When La₄SbTe₃ in No. 65 is calculated with r2SCAN+rVV10, the permittivity at 633 nm (ε1) is 4.3 and the permittivity at 633 nm (ε2) is 4.0. When WCr₅ in No. 65 is calculated with r2SCAN, the permittivity at 633 nm (ε1) is 22 and the permittivity at 633 nm (ε2) is 34.